HISS gives Hg$_{3}$Se$_{2}$Te$_{2}$Zn in R3m, rhombohedral a computed band gap of 0.2 eV.
PET-MAD-S 1.6 (machine-learned potential) gives AgCuIn2Te4 in I-42m a shear modulus (Hill average) of 15.69 GPa, a Young's modulus (Hill average) of 42.05 GPa, an elastic constant C11 of 55.96 GPa, an elastic constant C12 of 38.78 GPa, an elastic constant C13 of 37.54 GPa and an elastic constant C33 of 55.38 GPa.
HSE06 hybrid DFT gives Br$_{3}$CsPd(110) in C2/c, monoclinic (19.0 Å film) a computed band gap of 2.3 eV.
optB88-vdW gives the point defect Al$_\text{As}$ (q = 0) (site 1 of 5) in Al$_{3}$As$_{5}$Ga$_{3}$N in Pm, monoclinic (24-atom cell) a density of states within about 0.4 eV of the Fermi level of 0.181 states/eV per atom.
MS-B86bl gives a sheet of W2S2SeTe in Cm (1 layer) an electron effective mass of 0.41 m_e.
HSE06 hybrid DFT predicts that Au$_{3}$Ni$_{4}$ in I4/mmm, tetragonal (remark: doubtful: the cells may be in different spin or electronic states, so their differences needn't come from the stated change) has a density of states within about 0.2 eV of the Fermi level of 0.266 states/eV per atom, a spin polarisation near the Fermi level of -30.39 % and a largest spin moment on one atom of 0.846 μB.
HISS gives a (100) slab of AlBaGa$_{3}$ (about 11 Å thick, with Sn for the outermost Al) a computed band gap of 0.0 eV.
HSE06 hybrid DFT gives the point defect Li$_\text{Au}$ (site 6 of 7) in Au$_{7}$CuPd$_{2}$Sn$_{6}$ in Pm, monoclinic (1 in 14) a substitution energy of -1.0 eV.